We ran CCSD(T)-corrected RPA+rSE//r²SCAN+rVV10 on EtSH adsorbed on amorphous SiO2 with 4.1 Si-CH3 per nm² (coverage 0.69 per nm², intact) (remark: not checked against measurements; one small patch, and a learned potential made the glass) and found that its adsorption energy E<sub>ads</sub> (negative = exothermic) is -0.48 eV.